Simulation summary

Crystal & Space group & System & Method & Result \\
\hline
Y2Ir2Co & Immm, No. 71 & at 5 GPa & GGA-PBEsol & V/N 18.1 Å³/atom \\
Ag2CdSiSe3Te & Cm, No. 8 & at 0.5 GPa & r2SCAN0 & calculated band gap 2.11 eV \\